rev-vdW-DF2//r²SCAN+rVV10 predicts that the reaction O-H* + HfCpCl3 → O-Hf(C5H5)Cl2* + HCl (HfCpCl3 = trichloro(cyclopentadienyl)hafnium) at a full inhibitor layer of acetic acid (bound by AcOH + OH* → C2H3O2* + H2O; 6.7 per nm²), less one molecule per cell, on amorphous HfO2 with 6.7 OH/nm² (slab cell with a surface area of 1.19 nm²) (remark: not checked against measurements; a surface atom is drawn up, over an unknown barrier; one patch of a glass that a learned potential made) has an energy change of reaction from isolated reactants to adsorbed products of 0.89 eV and a ΔE_rxn (separated reactants → separated products) of 1.22 eV.